Calculated properties

hexagonal SiC in P6_3mc, hexagonal, Si substituting for C at the 90° C-core basal Shockley partial, 4H polytype, Burgers vector 1/3⟨1-100⟩, line along ⟨11-20⟩, glide plane (0001), core structure: glide set, with the double-period reconstruction, one defect per 12.3 Å of line by r²SCAN (remark: this method missed its lab check in Si) => segregation energy to the dislocation for charge state 0, sign chosen so that positive means attraction 3.06 eV, segregation energy to the dislocation for charge state +1, sign chosen so that positive means attraction 3.51 eV